First-principles data

r²SCAN gives the (010) face of scandium(III) selenide (C2/m, No. 12) (ScSe₂-terminated, with Sc₂Se₂ beneath, from the bulk band edges) an ionisation energy of 5.34 eV. r2SCAN+rVV10 with HSE06 band edges predicts that Te on Se's site in Mg2TeSe (I-42d) has a number of unpaired spins in charge state +1 of 1 and a number of unpaired spins in charge state 0 of 0.00. r²SCAN predicts that the (110) face of CdSiN₂ (I4̄2d, No. 122) (N-terminated, with CdSi beneath) has an offset of occupied surface levels above the VB edge of 0.20 eV, an energy of the lowest unoccupied surface state below the CBM of 0.10 eV and an azimuthally averaged tensile surface stress of 0.5 N/m. r²SCAN gives a random substitutional alloy of Zr₀.₇₅Ti₀.₂₅Si₂ (Cmcm, No. 63) a mixing enthalpy of 20.1 meV/atom, an interaction parameter Ω of 0.322 eV per shared site, a density ρ of 4.68 g/cm3 and a relative excess volume V^E/V_Vegard of 0.5 %. r2SCAN with HSE06 band edges predicts that a missing S atom (v(S)) in BeZn₃S₄ (I4̄2m, No. 121) (at the chemical potential limit most favorable to the defect) (remark: further charges may be stable) has a formation energy with the Fermi level at midgap of 1.85 eV. r2SCAN+rVV10 gives Pu3IBr7 (Cm) an average volume per atom of 38.0 Å3/atom. r2SCAN with HSE06 band edges predicts that a missing Nb atom (v(Nb)) in NbLaBa₂O₆ (C2/m, No. 12) has a number of unpaired spins in charge state -5 of 0.00. r²SCAN predicts that the (100) face of Ni₈Ge (I4/mmm, No. 139) (terminated by 3 Ni, with 3 Ni beneath) has a work function Φ of 4.40 eV. r2SCAN+rVV10 gives the (100) surface of Zn2TeSe (P-4m2) (ending in ZnTe over ZnSe, from the bulk band edges) an ionisation energy of 5.56 eV. HSE gives interstitial H (Hᵢ) in B1 lithium hydride a (+/-) charge transition level above the VBM of 2.77 eV and a (+/-) charge transition level below the CBM of 1.20 eV. r2SCAN+rVV10 predicts that the (100) face of C₂H₃CuN₄S (P2₁/c, No. 14) (terminated by H (out of CH), with C (out of CH) and 2 H beneath) has a cleavage energy of 21.8 meV Å⁻² and an azimuthally averaged tensile surface stress of 0.2 N/m. HSE predicts that the (10-12) surface of CsFe3(SeO3)2F6 (P-3m1) (ending in F over O, from the bulk band edges) has an EA of 4.89 eV. r2SCAN with HSE06 band edges gives Cr substituting for Ge (Cr(Ge)) in beta-germanium nitride (P6₃/m, No. 176) a ZPL (e⁻ capture at q = +1) of 2.45 eV, a relaxation energy E_rel (electron capture, initial charge +1) of 0.55 eV, an average phonon energy for electron capture in charge state +1 of 96 meV, a lower-bound Huang-Rhys factor for capture of an electron by the defect with charge +1 of 5.7, a classical barrier for nonradiative electron capture in the +1 charge state of 1.64 eV and a luminescence peak if a centre of charge +1 captures an electron radiatively of 1.90 eV. HSE predicts that diffusion of interstitial Li in ordered Hf₀.₅Zr₀.₅O₂ (Pc, No. 7) (ordered ferroelectric, charge state +1) has a migration energy along [1 0 0] of 1.18 eV. r²SCAN predicts that the (101) face of GaCu₂BSe₄ (I4̄, No. 82) (Se-terminated, with Ga beneath, from the bulk band edges) has an EA of 3.76 eV. r2SCAN+rVV10 predicts that the (111) face of vacancy-ordered double perovskite rubidium hexabromotitanate(IV) (RbBr₃-terminated, with Ti beneath, from the bulk band edges) has an EA of 4.60 eV. r²SCAN predicts that diffusion of interstitial Au in gallium nitride (P6₃mc, No. 186) (wurtzite, charge state +1) has a migration energy for two-dimensional diffusion in the (0 0 1) plane of 1.09 eV and an upper bound on the 3D migration barrier of 1.39 eV. HSE predicts that a Cd antisite on the Te site (Cd(Te)) in ordered Mg₀.₅Cd₀.₅Te (Pmc2₁, No. 26) has a (2+/+) charge transition level above the VBM of 1.31 eV, a (2+/+) charge transition level below the CBM of 1.11 eV, a (+/0) charge transition level above the VBM of 1.43 eV, a (+/0) charge transition level below the CBM of 0.99 eV, a (0/-) charge transition level above the VBM of 2.08 eV and a (0/-) charge transition level below the CBM of 0.34 eV. r2SCAN with HSE06 band edges gives the H interstitial (Hᵢ) in Sr₃B₆O₁₁F₂ (P2₁, No. 4) (at the chemical potential limit most favorable to the defect) a formation energy with the Fermi level at midgap of 1.68 eV. r2SCAN with HSE06 band edges gives S substituting for O (S(O)) in V₂O₁₁Se₂ (C2/c, No. 15) (at (0.1, 0.11, 0.62), Wyckoff 8f) (remark: further charges may be stable) a ZPL (e⁻ capture at q = +1) of 1.99 eV, a relaxation energy E_rel (electron capture, initial charge +1) of 0.70 eV, an average phonon energy for electron capture in charge state +1 of 62 meV, a lower-bound Huang-Rhys factor for capture of an electron by the defect with charge +1 of 11.3, a classical barrier for nonradiative electron capture in the +1 charge state of 0.59 eV and a luminescence peak if a centre of charge +1 captures an electron radiatively of 1.29 eV. r2SCAN+rVV10 with HSE06 band edges predicts that C substituting for Sb (C(Sb)) in Ca₂Sb (I4/mmm, No. 139) (at the chemical potential limit most favorable to the defect) (remark: further charges may be stable) has a defect formation energy at the valence band maximum (q = -1) of 3.06 eV. r²SCAN predicts that a hole trapped by its own lattice distortion in BeZn₃Se₄ (I4̄2m, No. 121) (remark: no self-trapped carrier was found) has an energy gain upon self-trapping of 0.00 eV. HSE predicts that the (110) face of AlAgTeS (Cc, No. 9) (Ag-terminated, with Te beneath, from the bulk band edges) has an ionisation energy of 5.87 eV. r2SCAN+rVV10 with HSE06 band edges predicts that a missing Ca atom (v(Ca)) in Sn₂CdCaSe₄ (P2/m, No. 10) (at the chemical potential limit most favorable to the defect) has a formation energy with the Fermi level at midgap of -0.04 eV. r2SCAN+rVV10 with HSE06 band edges predicts that Ba substituting for K (Ba(K)) in Ag₃K₃As₂ (R3̄m, No. 166) (Wyckoff 6c, x = 0, y = 0, z = 0.41, in the chemical potential limit that most favors the defect) has a defect formation energy at the valence band maximum (q = +1) of -0.51 eV and a defect formation energy at the valence band maximum (q = 0) of 1.10 eV. r²SCAN predicts that a neutral Y vacancy in Y2C3 (I-43d) (Y-rich) has a formation energy of 2.93 eV. r²SCAN predicts that the (110) face of Bi₂NbTi₅ (P4̄m2, No. 115) (terminated by 2 Ti, with TiNb beneath) has a work function Φ of 3.42 eV. r²SCAN predicts that La and Mg on each other's sites in LaMg3 (Fm-3m) (charge: 0) has an antisite pair formation energy (nearby sites) of 1.62 eV. r2SCAN with HSE06 band edges predicts that C substituting for O (C(O)) in γ-yttrium disilicate (P2₁/c, No. 14) (2a position (0, 0, 0), optimal growth conditions for forming this defect) (remark: further charges may be stable) has a defect formation energy at the valence band maximum (q = +4) of -5.42 eV, a defect formation energy at the valence band maximum (q = +3) of -2.27 eV, a defect formation energy at the valence band maximum (q = +1) of 2.06 eV, a defect formation energy at the valence band maximum (q = 0) of 3.68 eV, a defect formation energy at the valence band maximum (q = -1) of 7.43 eV and a defect formation energy at the valence band maximum (q = -2) of 12.10 eV. r2SCAN+U+rVV10 predicts that Fe(OH)Br (C2/m) has an energy per unit area required to peel a layer from the bulk of 26.3 meV Å⁻², an exfoliation energy per atom of 70 meV/atom, a monolayer ionization energy of 5.62 eV and a depth of the monolayer conduction band minimum below the vacuum level of 2.33 eV. r2SCAN+rVV10 with HSE06 band edges gives a missing I atom (v(I)) in bismuth telluroiodide (P2₁/m, No. 11) (in equilibrium with the host's decomposition products) a formation energy with the Fermi level at midgap of 0.88 eV. HSE gives the (010) face of C₇H₉Cl₄Hg₂NO (P1̄, No. 2) (terminated by H (out of CNH₂), with H, C (out of 3 C), a half-occupied layer of C, H, H, CH, a half-occupied layer of C, 2 C (out of 3 C), H, CNH (out of CNH₂) and O beneath, from the bulk band edges) an ionisation energy of 5.80 eV.